Computed values

- hexagonal TiNi₃Ge₂ (No. 194), substitutional Mn impurity at the Ti site, substitution level 1/6: HSE density of states within about 0.4 eV of the Fermi level 0.296 states/eV per atom, spin polarisation near the Fermi level 9.35 %, net spin moment of the cell 16.84 μB, largest spin moment on one atom 4.253 μB
- rhombohedral Lu₆IrO₁₂ (No. 148): MACE-MPA-0+D3(BJ) (machine-learned potential) energy of formation -3.33 eV/atom
- tetragonal HfTi₄N₄ (No. 87), (0 0 1) facet, 8.4 Å slab: r²SCAN density of states within about 0.2 eV of the Fermi level 0.453 states/eV per atom
- tetragonal YRh₂Sn (No. 123), substitutional Zn impurity at the Sn site, substitution level 1/8: HSE density of states within about 0.4 eV of the Fermi level 0.367 states/eV per atom
- rhombohedral Sn₂Ge₃SeTe₄ (No. 160), (112̄0) facet, 6.4 Å slab: r²SCAN electron affinity 4.22 eV
- rhombohedral Co₂PtNi₃ (No. 166), (0001) facet, 18.5 Å slab: r²SCAN surface energy 1.63 J/m2
- monoclinic K₂Na₂CuPdS₄ (No. 8): GGA-PBEsol energy of formation -0.81 eV/atom
- CoNi4Cu3 (P2/m): EV93 density of states within about 0.4 eV of the Fermi level 1.158 states/eV per atom, spin polarisation near the Fermi level -53.42 %, largest spin moment on one atom 1.783 μB
- tetragonal Sc₄Rh₃Cu (No. 123): GGA-PBEsol energy of formation -0.81 eV/atom
- monoclinic Ti₂TaNbCo₄Al₄ (No. 8): MS0 density of states within about 0.4 eV of the Fermi level 0.579 states/eV per atom
- monoclinic Au₂SbF₈ (No. 12), sheet, thickness 1 layer: rev-vdW-DF2 mean distance to the nearest neighbour 1.930 Å, height between the outermost atoms 2.303 Å, lattice constant a 5.441 Å, lattice constant b 14.47 Å
- VCr, (010) film, approximately 10 Å thick, {110} in cubic notation: GGA-PBEsol density of states within about 0.2 eV of the Fermi level 0.980 states/eV per atom
- cubic Mg₂SiO₄ (No. 227), substitutional Sc impurity at the Mg site, substitution level 1/8: HSE (remark: doubtful: it includes the strain energy of another functional's geometry) substitution energy 0.50 eV
- monoclinic Mg₅Pd₆Sn (No. 10), substitutional Au impurity at the Pd site (next to 7 Mg, 6 Pd and 1 Sn), substitution level 1/12: WC density of states within about 0.4 eV of the Fermi level 0.367 states/eV per atom
- rhombohedral PdNi₂Sn₄ (No. 166), neutral Sn self-interstitial, 28-atom supercell, elemental reference states: r²SCAN (remark: doubtful) defect formation energy 1.54 eV
- monoclinic Si₅Ge₂CSn₂ (No. 8): r²SCAN (remark: doubtful: the gap is so narrow that the bands may be crossed or inverted) theoretical band gap 0.02 eV
- monoclinic TiMnO₄ (No. 13), (0 0 1) facet, 4.9 Å slab: PBEsol+U (remark: not the ground state; doubtful: it includes the strain energy of another functional's geometry) surface energy 1.43 J/m2
- 6H-ZnS (P63mc): HSE theoretical widest gap near the Fermi level 3.427 eV, theoretical gap between filled and empty levels 3.427 eV; vs measured: band gap = 3.84 eV (6H)
- TaOCl2Br (C2/m), Te substituting for Cl (2-fold site), 1 in 12: rVV10 net spin moment of the cell 1 μB, largest spin moment on one atom 0.563 μB
- VNi2Al (P4/mmm): mTASK density of states within about 0.4 eV of the Fermi level 0.806 states/eV per atom
- CaMgAu2, (10-10) film, about 9 Å thick (on the ordered crystal's own axes), with Pd for the outermost Au: GGA-PBEsol work function 3.27 eV
- orthorhombic Cd₃Se₂Te (No. 43), neutral Te vacancy defect, supercell of 24 atoms: r²SCAN mean outward shift of the defect site's first shell of neighbours -0.420 Å, largest shift of a host atom 0.838 Å
- trigonal TiVMo₂N₄ (No. 156), substitutional Mn impurity at the vanadium site, substitution level 1/4: r²SCAN lattice constant a 2.835 Å, lattice constant c 10.98 Å, mean distance from the doped site to its 6 nearest neighbours 2.080 Å, change in volume per atom -0.279 %
- tetragonal AgCu₂Al₂ (No. 127), neutral Cu vacancy defect, 40-atom supercell, elemental reference states: r²SCAN defect formation energy 0.37 eV
- cubic SrCaGa₄ (No. 216), neutral Ca vacancy defect, supercell of 48 atoms: optB88-vdW (remark: doubtful) density of states within about 0.4 eV of the Fermi level 0.547 states/eV per atom
- Hf₂ZnIn, (110) film, about 8 Å thick, with aluminum in place of the outermost indium: r²SCAN density of states within about 0.2 eV of the Fermi level 0.892 states/eV per atom
- monoclinic LaYNi₂Ge₄ (No. 5), substitutional Sb impurity at the Ge site (site 1 of 4), substitution level 1/16: BEEF-vdW (remark: doubtful: it includes the strain energy of another functional's geometry) substitution energy 0.39 eV
- BaRhIn₂, (001) film, thickness: approx. 8 Å: r²SCAN density of states within about 0.2 eV of the Fermi level 0.479 states/eV per atom
- orthorhombic HfPtGe (No. 62), (0 0 1) facet, 15.3 Å slab: WC work function 4.03 eV
- tetragonal Hf₂RhAu₃ (No. 99), (1 1 0) facet, 7.4 Å slab: r²SCAN+SOC work function 4.56 eV
- trigonal GaAl₃P₃As (No. 156): r²SCAN theoretical smallest direct gap 1.979 eV
- tetragonal NdCo₂As₂ (No. 139): TASK net moment 1.08 μB/atom